{"formula": "bare (100) surface of TiN", "case": "ordered monolayer of the amine C8H19N (R-NH2 → RNH2*, R = octyl), 1-molecule cell, 3.74 molecules/nm²", "xc": "rev-vdW-DF2", "remark": "this kind of calculation missed its lab check; such changes were mostly too negative", "work function change upon coating [eV]": -1.58}
{"formula": "the gas-phase dissociative electron attachment e⁻ + CoFCl2 → CoFCl + Cl⁻", "xc": "ωB97M-V//ωB97X-D3(BJ)", "remark": "not checked against measurements", "thermochemical onset at 0 K [eV]": -1.76}
{"formula": "amorphous phase of In-Ga-Zn-O with 4:2:3 cation stoichiometry", "case": "Ga atom (bonded to 4 O; 3.09 Å from the defect) at an O vacancy (charge 0; the missing O was bonded to 3 In and 1 Zn; nearest metals Zn at 1.8 Å, In at 2.1 Å, In at 2.6 Å, In at 2.7 Å and Ga at 3.1 Å)", "xc": "r2SCAN", "remark": "such values missed their lab check; a learned potential made the glass", "⁷¹Ga quadrupolar coupling constant C_Q [MHz]": 21.5, "asymmetry ηQ of the quadrupole coupling tensor": 0.37}
{"formula": "rutile TiO₂", "case": "(101)-oriented film, in-plane lattice fixed to that of MoO₂, space group P1, axes as in undistorted rutile", "xc": "r2SCAN+rVV10", "remark": "this method missed its lab check; r2SCAN+rVV10 missed a lab check of how strain shifts anatase's soft mode; undoped rutile TiO2 comes out much too soft", "frequency of the soft mode polarized along a [cm-1]": 109, "soft-mode wavenumber along b [cm-1]": 97, "frequency of the soft mode polarized along c [cm-1]": 109, "fraction of the a-axis ionic permittivity due to the soft mode": 0.62, "soft-mode fraction of the ionic dielectric constant along b": 0.19, "fraction of the c-axis ionic permittivity due to the soft mode": 0.23}
{"formula": "oxygen-deficient Al-doped rutile TiO₂ (2 Ti-site Al and 1 O vacancy in 16 f.u.)", "case": "monodomain (001) epilayer, +2% biaxial strain, most stable arrangement identified, sp. gr. Cm, ideal rutile crystal axes a ≤ b, constant-strain conditions at 0 K", "xc": "PBEsol", "remark": "the same calculation in r2SCAN+rVV10 missed its lab check; the rutile cell can't hold a distortion that may lower it; seems to include a switch that may be irreversible; the cell is polar, so this may be a frozen ferroelectric's response; undoped rutile TiO2 comes out much too soft", "secant permittivity along the film normal between ±1 MV/cm": 297, "out-of-plane polarization change ΔP⊥ under a field of 1 MV/cm applied in the stiffer sense [μC/cm2]": 9.57, "dielectric energy storage density under 1 MV/cm perpendicular to the film for the stiffer field sign [J/cm³]": 3.95}
{"formula": "gas-phase reaction WO2I2 → WO2I + I", "xc": "optB88-vdW//PBE0-D3(BJ)", "remark": "not checked against measurements", "ΔHr(T = 298 K) [kJ/mol]": 317.9}
{"formula": "pristine Ru(0001)", "case": "reaction [C2H5O]* + Ru(dmbd)(CO)3 → [C2H5O]Ru(dmbd)(CO)2* + CO (Ru(dmbd)(CO)3 = tricarbonyl(2,3-dimethylbutadiene)ruthenium) at a full inhibitor layer of ethanol (bound by EtOH → C2H5O* + ½ H2; 5.7 per nm²), supercell area 1.57 nm², p_gas = 10 Pa", "xc": "transition-state theory on rev-vdW-DF2//r2SCAN+rVV10", "remark": "not checked against measurements; a spectator ligand has slipped on or left its metal; an unconfirmed saddle; other bonds change too; the separated products may be too high; with estimated vibrations", "log₁₀ of the net reaction rate per surface site (s⁻¹) at 150 °C, side reactions ignored": -27.1, "log₁₀ of the net reaction rate per surface site (s⁻¹) at 250 °C, side reactions ignored": -22.5, "log₁₀ of the net reaction rate per surface site (s⁻¹) at 350 °C, side reactions ignored": -19.3}
{"formula": "CFCl⁺ + Br + 2e⁻ channel in electron ionization of gaseous CFClBr", "xc": "PBE0-D3(BJ)//ωB97X-D3(BJ)", "remark": "not checked against measurements", "thermochemical onset at 0 K [eV]": 12.04}
{"formula": "the gas-phase dissociation IrCp(CO)(NMe3)⁺ → Ir(CO)(NMe3) + Cp⁺", "xc": "ωB97M-V//ωB97X-D3(BJ)", "remark": "not checked against measurements", "E_diss at 0 K [eV]": 5.47}
{"formula": "the aqueous oxidation of the Si-Ge bond of SiH(GeH3)(SiH3)-GeH3 (a cluster model of SiGe) by HO2⁻", "case": "3 further explicit waters, etchant at 1 mol/L, multistep oxidation", "xc": "ωB97M-V/C-PCM//B3LYP-D4", "remark": "this method missed its lab check; ωB97M-V's barriers for Ge and SiGe are far above those from measured etch rates", "Gibbs free energy barrier at 25 °C (largest rise from the reactants or any preceding minimum) [kJ/mol]": 44.7, "log10 of the reaction rate per bond in 1/s from the Eyring equation at 25 °C with 1 M etchant": 5.0}
{"formula": "surface reaction AlH(CH₃)₂* + CuCl* ⟶ AlH(CH₃)₂Cl* + Cu* on the Al-terminated (001) slab of θ-phase CuAl₂", "xc": "harmonic transition-state theory on rev-vdW-DF2", "remark": "this method missed its lab check on barriers; an adsorbate has partly split; the surface itself rearranges; no saddle, as the path falls straight to the products", "lg(k_rev/s⁻¹) at 300 °C, site-normalised, unit coverages": 8.2}
{"formula": "boron–rhenium neutral-atom pair in isolation", "case": "projectile: Re, target: B at rest, energy: lab frame, scattering: classical, potential: repulsive part, state: lowest found", "xc": "scalar-relativistic r2SCAN", "remark": "not checked against measurements", "nuclear stopping cross-section εn at an incident energy of 1823 eV [eV Å²]": 475, "nuclear stopping cross-section εn at an incident energy of 5468 eV [eV Å²]": 837, "nuclear stopping cross-section εn at an incident energy of 18225 eV [eV Å²]": 1350, "nuclear stopping cross-section εn at an incident energy of 54676 eV [eV Å²]": 1850}
{"formula": "reaction MoO(OH)* + H* → MoO* + H2O* on Mo/Si-terminated tetragonal MoSi2(110)", "xc": "optB88-vdW//rev-vdW-DF2", "remark": "this method puts whole depositions too far uphill", "surface reaction energy ΔE, each adsorbate in its own cell [eV]": 1.61}
{"formula": "amorphous phase of In-Ga-Zn-O with 4:1:1 cation stoichiometry", "case": "Ga atom (bonded to 5 O at 1.85 to 2.07 Å) (the lower in coupling of 2 such), defect-free, melt-quenched sample 2", "xc": "r2SCAN with semicore states", "remark": "such values missed their lab check; a learned potential made the glass", "⁷¹Ga quadrupolar coupling constant C_Q [MHz]": -13.2}
{"formula": "bare, unpassivated NiSi(010) (space group No. 62, Pnma setting, b shortest)", "case": "C atom (bonded to 3 C) of intact adsorbed Pt(MeCp)Me3, adsorbed at an areal density of 0.89/nm²", "xc": "PBEsol ΔSCF on r2SCAN+rVV10 geometries", "remark": "its lab check passed, but had no case like this; the thin slab distorts; the surface is metastable, as it has a lower form; partly dissociated, with a bond stretched by over 18%; at best metastable, as a reacted form is lower", "binding energy Eb of the carbon 1s level with respect to the Fermi energy after calibration to one experimental line [eV]": 284.50}
{"formula": "gas-phase reaction Si(NMe2)3(NSi2H6) → Si(NMe2)3 + NSi2H6", "case": "NSi2H6: disilylamido", "xc": "a collision-limit estimate on CCSD(T)//PBE0-D3(BJ)", "remark": "not checked against measurements", "upper limit of log10 k∞ (k∞ in s⁻¹) at 200 °C": -34.4, "upper limit of log10 k∞ (k∞ in s⁻¹) at 300 °C": -24.7, "upper limit of log10 k∞ (k∞ in s⁻¹) at 400 °C": -17.9}